Task: estimate the r²SCAN result for the (001) facet of beryllium gallium oxide (BeGa2O4) (Pnma, #62).
Answer: surface formation energy 1.06 J m-2

Q: What does r2SCAN+rVV10 give for CdAsP (I212121, #24)?
A: The ρ is 5.17 g cm⁻³, the E_compound − E_competing phases is 24 meV per atom and the E_coh per atom is 2.78 eV/atom.

Task: estimate the r²SCAN result for Cs2CuVTe4 (Pca21) (temperature: 300).
Answer: max. principal κ_L (300 K, BTE, r2SCAN) 0.21 W m-1 K-1, average LTC at 300 K excluding isotope scattering, from r2SCAN Boltzmann transport calculations 0.20 W m-1 K-1, 4-phonon to total scattering rate ratio for heat-carrying modes (phonon BTE, r2SCAN, 300 K) 14.8 %, MFP below which phonons contribute 50% of κ_lat at 300 K (r²SCAN, BTE) 10.6 nm, κ_L along a at 300 K (BTE, r2SCAN) 0.19 W m-1 K-1 and phonon thermal conductivity along b at 300 K from r²SCAN Boltzmann transport calculations 0.18 W m-1 K-1

Q: What does r2SCAN+U give for FeMn7NO17 (P1, #1)?
A: The rigidity modulus is 51 GPa and the modulus of elasticity is 136 GPa.

Q: What does r²SCAN give for K12WO6 (Im-3m)?
A: The minimum principal-axis plasma energy ħω_p,min is 1.39 eV, the second-largest principal plasma energy ħω_p as a fraction of the largest is 1, the solar-weighted absorptance of a planar surface is 70 %, the daylight transmittance at a film thickness of 10 nm is 89 %, the plasmonic quality factor −ε_1/ε_2 at 633 nm is 0.00 and the reflectivity R(λ = 633 nm) is 14 %.

Task: estimate the r²SCAN result for tungsten nitride (W3N2) (R-3m, #166).
Answer: ΔH_f -0.26 eV/atom

Task: estimate the r²SCAN result for SnRbGe2As3 (Pnma, #62) (temperature: 300).
Answer: r2SCAN BTE lattice thermal conductivity along c at 300 K 0.33 W m-1 K-1

Q: What does r2SCAN+rVV10 give for OsK2O2F4 (I4/mmm, #139)?
A: The maximum zone-center phonon frequency without the nonanalytic correction is 956 1/cm, the strongest IR peak intensity normalized to the sum of all IR intensities is 34 %, the integrated intensity of the strongest infrared band is 624 km/mol per formula unit and the summed intensity of all IR-active modes per unit volume is 13.51 km/mol per Å³.

Task: estimate the r2SCAN+rVV10 result for potassium mercury chloride (KHgCl3) (Pnma, #62).
Answer: bulk modulus K 21 GPa

Task: estimate the isotropic Eliashberg theory in r2SCAN result for barium oxide (Ba7O6) (P-3m1, #164) (spin-orbit: if heavy).
Answer: isotropic Migdal–Eliashberg critical temperature 0.0 K

Task: estimate the the Boltzmann equation for a metal (r2SCAN, scaled by Ziman's formula, with PBEsol's spin-orbit correction) result for intermetallic Pd2CuSn (P4/mmm, #123) (spin-orbit: if heavy).
Answer: Ziman resistivity ρ_e-ph at T = 77 K (r²SCAN plus SOC correction, if any) 2.30 uOhm cm

Task: estimate the derived from AMSET without the carriers' screening of phonons (r2SCAN's bands fitted to HSE06's, with spin-orbit coupling), and from the phonons' Boltzmann equation (r2SCAN) result for UBiBaKO7 (P21/m, #11).
Answer: maximum n-type thermoelectric figure of merit at 900 K (κ_L scaled from 300 K) 0.080